{"compound": "Zn4TeSe3", "space_group": "No. 215", "method": "r2SCAN", "electron effective mass [m_e]": 0.13}
{"compound": "TaNbSb2O10", "space_group": "No. 38", "method": "HSE06", "electron effective mass [m_e]": 0.96}
{"compound": "RbK2Cu3AsP", "space_group": "No. 160", "method": "r²SCAN+D4", "remark": "doubtful", "electron effective mass [m_e]": 0.37}
{"compound": "Li2AgSO4F", "space_group": "P-42m", "method": "r2SCAN", "electron effective mass [m_e]": 0.54}